Computed values

DFT-LDA predicts that K2Na2H4SeS3 (space group Cm) (+4.5% shear strain between [100] and [010]) has an electron effective mass of 0.32 m_e.
PET-OMAD-S (machine-learned potential) predicts that Zr3Mo3Si2 (space group R32) (-1% biaxial strain in the (0001) plane) has an energy relative to the unstrained cell of 3.044 meV/atom and a mean in-plane stress, positive in tension of -2.980 GPa.